Calculated properties

| Crystal | Space group | Case | Method | Remark | Lowest value of q among the stable charge states [e] |
|---|---|---|---|---|---|
| wurtzite BeO | P6_3mc | yttrium on the beryllium site (Y_Be) | r2SCAN with HSE06 band edges | this method missed its lab check | -3 |